shorted FeCAP made of (001)-oriented Pca21 HfO₂ and W(110) electrodes, 8 cation planes thick, bcc W strained to fit the film, abrupt single-domain model, polarization counted from cubic fluorite, with 1 O removed for each outermost cation at its top interface, polarized away from the top interface, planes counted from the interface that the polarization points away from by r²SCAN+rVV10 (remark: not checked against measurements) → g(E_F) for cation layer 7 0.0084 per eV per cation, g(E_F) for cation layer 8 0.22 per eV per cation